First-principles data

formula	space group	theory	result
GdCm(PO4)2	I-4m2	DFT (r2SCAN)	hole mass (in the ab plane) 23 m_e; hole mass (along c) 3.7 m_e
Rb₂NaInI₄	P2/m	r²SCAN+rVV10	hole mass (at 8° from the normal to the ab plane) 0.95 m_e; hole mass (along b) 3.0 m_e; hole mass (at 8° from a) 5.0 m_e
K₃SiSe₃	C2/m	r²SCAN+rVV10	hole mass (at 7° from the normal to the ab plane) 0.90 m_e; hole mass (along b) 1.9 m_e; hole mass (at 7° from a) 4.1 m_e
CaHoCuSe₂S	Cmcm	DFT (r2SCAN)	hole mass (along a) 0.84 m_e; hole mass (along c) 0.88 m_e; hole mass (along b) 1.4 m_e